Computed values

## clean (111) surface of copper, surface Cu atom (bonded to 9 Cu, and to C of the adsorbate; 0.1 Å above the adsorbate-free surface's top heavy atom; one of 3 alike) beside the adsorbed product of the step Mo(CO)6 → Mo(CO)5* + CO*, at a coverage of 1.14/nm²
PBEsol ΔSCF on r2SCAN+rVV10 geometries results
remark: its lab check passed, but had no case like this; the product may have lower forms
core-level Cu 2p3/2 binding energy (from the Fermi level, calibrated to one measured line): 933.01 eV
core-level Cu 2p3/2 binding-energy shift (relative to the substrate's own line): 0.20 eV

## low-density amorphous InGaZnO4 (4.75 g/cm³), O atom (neighbours Ga at 1.84 Å (which has 4 O), Zn at 1.89 Å (3 O), In at 2.09 Å (4 O); 2.82 Å from the defect) at an O vacancy (charge +2; the missing O was bonded to 1 In, 1 Ga and 1 Zn; nearest metals In at 2.3 Å, Zn at 2.4 Å, Ga at 2.7 Å, Zn at 2.9 Å and Zn at 3.5 Å), 1 eV smearing, energy calibration from the experimental ZnO peak position
LAK with a full core hole on r2SCAN geometries results
remark: not checked against measurements; a learned potential made the glass; includes a lasting rearrangement of the glass
peak cross-section of the O K-edge absorption (1st of 3 peaks): 1.14 Mb
peak cross-section of the O K-edge absorption (2nd of 3 peaks): 0.76 Mb
peak cross-section of the O K-edge absorption (3rd of 3 peaks): 0.65 Mb

## clean Si0.5Ge0.5(100)-p(2×2) with buckled dimers, surface Si atom (bonded to 3 Ge, and to O of the adsorbate; 0.5 Å below the adsorbate-free surface's top heavy atom) beside intact adsorbed hexafluoroacetylacetone (enol), at a coverage of 0.82/nm²
PBEsol ΔSCF on r2SCAN+rVV10 geometries results
remark: its lab check passed, but had no case like this; one random arrangement of the alloy
core-level Si 2p3/2 binding energy (from the vacuum level of the adsorbate-free surface, calibrated to one measured line): 105.01 eV
core-level Si 2p3/2 binding-energy shift (relative to the substrate's own line): 0.72 eV

## Σ21 (4-21)[11-2] symmetric tilt grain boundary in bcc Mo
r2SCAN + Landauer transport results
remark: this method missed its lab check; may not be converged
specific resistance: 0.964 fΩ m²
mean electron reflection probability: 53.8 %
Landauer conductance per area: 0.5581 ×10¹⁵ S/m²

## MoCo2B4 [Immm], r2SCAN structure, axes a < b < c
hybrid DFT (HSE06) results
ballistic conductance per area (across the (001) plane): 0.378 ×10¹⁵ S/m²
ballistic conductance per area (across the (100) plane): 0.510 ×10¹⁵ S/m²
ballistic conductance per area (across the (010) plane): 0.613 ×10¹⁵ S/m²
ballistic conductance per area (across the (110) plane): 0.586 ×10¹⁵ S/m²
ballistic conductance per area (across the (101) plane): 0.505 ×10¹⁵ S/m²
ballistic conductance per area (across the (011) plane): 0.602 ×10¹⁵ S/m²

## CH3-functionalized a-SiO2 with 4.1 Si-CH3 sites per nm², Si atom (in a molecule with no bond to the surface; bonded to 3 O and C) of intact adsorbed (3-aminopropyl)triethoxysilane, at a coverage of 0.69/nm²
PBEsol ΔSCF on r2SCAN+rVV10 geometries results
remark: not checked against measurements; one small patch, and a learned potential made the glass
core-level Si 2p3/2 binding-energy shift (relative to Si bonded to 3 O and C in gaseous APTES): -0.48 eV

## an N vacancy near the interface of pseudomorphic Al0.25Ga0.75N on GaN(0001), 1.6 Å into the Al0.25Ga0.75N from interface 2, the N face, (000-1), of GaN against Al0.25Ga0.75N, at a site bonded to 1 Al + 3 Ga
hybrid DFT (HSE06) results
remark: one site in one model; this method missed its lab check
effective correlation energy U (charge +2): -0.10 eV
effective correlation energy U (charge +1): 2.73 eV
effective correlation energy U (charge 0): 0.15 eV

## 8-cation-layer α-Al2O3(01-12) slab (corundum, R-3c) in vacuum, indexed in a 4.8 × 4.8 × 13.0 Å basis, double-sided H2O adsorption, 2 per side per 24 Å² cell
r2SCAN+rVV10 results
remark: not checked against measurements
mean bond length of OH bound to 3 cations (at the surface): 1.96 Å
mean Bader charge of OH bound to 3 cations (at the surface): -0.88 e
mean bond length of H2O bound to 1 cation (at the surface): 1.91 Å
mean Bader charge of H2O bound to 1 cation (at the surface): -0.08 e

## monoclinic HfO2 [P21/c], Nb on Hf's site next to interstitial H, charge 0, C1 symmetry
RPBE at r2SCAN's lattice results
bond length H-Nb (at the defect): 1.727 Å

## RuAl(100) slab with one I atom substituted at the Ru site 1.3 Å below its Al-terminated surface
RPBE on rescaled rev-vdW-DF2 geometries results
remark: the same calculation in rev-vdW-DF2 missed its lab check on pure metals; metastable, as the impurity lies over 1 eV lower away from the site
substitution energy (I taken from gaseous HI minus ½ H2, Ru returned to solid Ru): 5.27 eV
segregation energy (from the like site 4.3 Å deep, negative if this site is favored): 0.90 eV

## bixbyite indium(III) oxide [Ia-3], interstitial Mn (Mn_i) diffusion, path: the lowest for long-range travel, charge +2
DFT-PBEsol results
remark: the supercell may bias an open shell's anisotropy; not checked against measurements
slope of the migration barrier with tensile biaxial strain in the (001) plane (minimum over orientations): -102 meV/%
slope of the migration barrier with tensile biaxial strain in the (001) plane (maximum over orientations): -16 meV/%
slope of the migration barrier with tensile strain under uniaxial stress along [110] (minimum over orientations): -70 meV/%
slope of the migration barrier with tensile strain under uniaxial stress along [110] (maximum over orientations): 41 meV/%

## F substituting for N in a TiN(001)/monoclinic HfO2(010)/TiN(001) stack, at interface 1 in the electrode's terminating plane, bound to 5 Ti, defect density 9.4×10¹³ per cm²
hybrid DFT (HSE06) results
remark: one site in one model; only its sign was checked against measurements
shift of the electron barrier (positive if the effective work function rises): -0.13 eV

## reaction NbCp(CO)* → Nb(CO)* + (Cp)* on Si-terminated NbSi2(10-12)
rev-vdW-DF2 results
remark: the surface itself rearranges; the barrier may be too low, as DFT didn't follow the whole path
Nb-C distance in the transition state (breaking bond): 3.36 Å
magnitude of the transition state's imaginary frequency (rigid slab): 28 cm-1
net Bader charge on the adsorbate in the transition state: -1.45 e
zero-point correction to the forward barrier: -0.10 eV

## gas-phase abstraction Ni(EtCp)2 + OH → Ni(cyclo[C(CHCH3)CHCHCHCH])(EtCp) + H2O
ωB97M-V//ωB97X-D3(BJ) results
remark: this method missed its lab check on transition metals' reaction enthalpies
reaction enthalpy at 298 K: -141.6 kJ/mol
Gibbs energy of reaction at 100 °C and 1 bar: -140.7 kJ/mol
Gibbs energy of reaction at 200 °C and 1 bar: -140.7 kJ/mol
Gibbs energy of reaction at 300 °C and 1 bar: -140.6 kJ/mol
Gibbs energy of reaction at 400 °C and 1 bar: -140.5 kJ/mol

## TaI2(ads) on Al3Ta(110) with Al termination
rev-vdW-DF2 results
net Bader charge on the adsorbate: -0.61 e
work function change on adsorption (one adsorbate per 1.4 nm²): 0.59 eV
highest harmonic wavenumber of the adsorbate: 174 cm-1

## cubic gallium(III) arsenide, H_i defect, charge 0, spin 1/2, about C3v symmetry, nucleus: Ga with 4 As at 2.43 to 2.46 Å, 6.8 Å from the atom with the most spin, mean of 3 alike
hybrid DFT (HSE06) results
remark: this charge is never the stable one
net spin on the atom (in its Voronoi cell): 0.013 electrons
net s spin on the atom (in its PAW sphere): 0.004 electrons
net p spin on the atom (in its PAW sphere): 0.003 electrons
net d spin on the atom (in its PAW sphere): 0.003 electrons

## SrPt2As2 [P21/c], r2SCAN structure, axes b < c < a
LAK results
mean Fermi velocity: 4.03 ×10⁵ m/s

## gaseous InH2(NMe2), name: (dimethylamido)dihydridoindium
CCSD(T)//ωB97X-D3(BJ) results
remark: not checked against measurements
vertical ionization energy: 7.96 eV
adiabatic ionization energy: 7.49 eV
adiabatic electron affinity: 0.44 eV
anion vertical detachment energy: 1.12 eV

## NiAl [Pm-3m], In migration by the vacancy mechanism, on Al's site, paired with a vacancy of Al
DFT (r2SCAN) results
Bader charge of In (at the transition state): 0.27 e
magnetic moment of In (at the transition state): 0.0 μB
relaxation volume (at the transition state): 7.2 Å³
shortest In-Ni distance (at the transition state): 2.55 Å
shortest In-Al distance (at the transition state): 2.85 Å

## Si–O bond cleavage in Si(OH)3-OPO(OH)2 (phosphosilicate glass model cluster) via acidic hydrolysis with aqueous H3O⁺, 3 added explicit waters, c(etchant) = 1 mol/L, along the associative path
ωB97M-V/SMD//B3LYP-D4 results
remark: this method missed its lab check; probably too high, as the hydronium must stay beside the bond
electronic energy of the reactant complex relative to the separated reactants: -65.7 kJ/mol
electronic energy of the first transition state relative to the separated reactants (Si-O forms): -42.1 kJ/mol
electronic energy of the first intermediate relative to the separated reactants (adduct): -48.2 kJ/mol
electronic energy of the second transition state relative to the separated reactants (H transfer): -20.6 kJ/mol
electronic energy of the second intermediate relative to the separated reactants (adduct): -20.2 kJ/mol
electronic energy of the third transition state relative to the separated reactants (Si-O breaks): -19.4 kJ/mol

## gas-phase dissociation TiF2(NMe2)2 → TiF2(NMe2) + NMe2
B2GP-PLYP-D3(BJ)//ωB97X-D3(BJ) results
remark: not checked against measurements
bond dissociation energy at 0 K: 3.34 eV

## InGaZnO4 (R3m) with Nb on 25% of the In sites (3.1×10²¹ cm⁻³), crystal with Ga and Zn in separate layers, periodic array of neutral dopants, at the undoped r2SCAN lattice, site symmetry 3m, no spin-orbit coupling
TASK on r2SCAN geometries results
remark: not checked against measurements; another form is close in energy, and other methods may prefer it; dopant states pin the Fermi level, so the carrier count is an estimate
mean energy of the minority-spin Nb d level in the conduction band (above the valence band edge): 6.06 eV
bottom of the minority-spin Nb d level in the conduction band (above the valence band edge): 5.37 eV
top of the minority-spin Nb d level in the conduction band (above the valence band edge): 7.36 eV
filling of the minority-spin Nb d level in the conduction band: 0.0 %
share on Nb of the minority-spin Nb d level in the conduction band: 56 %

## diamond cubic Si [Fd-3m], Nb on Si's site, in its lowest form at each charge
DD-r2SCAN results
transition level above valence band (0/-1): 0.56 eV
pressure coefficient of the transition level's height above the valence band (0/-1): -2 meV/GPa
pressure coefficient of the transition level's depth below the conduction band (0/-1): -15 meV/GPa
measured: Si (Fd-3m): defect level below the conduction band = 0.28 eV (for Nb, acceptor, Nb implanted, junction space-charge techniques)

## FeH + H⁺ + 2e⁻ channel in the electron ionization of gas-phase FeH2
ωB97M-V//ωB97X-D3(BJ) results
remark: not checked against measurements; unsure, as CCSD(T) disagrees
thermochemical threshold energy at 0 K: 16.18 eV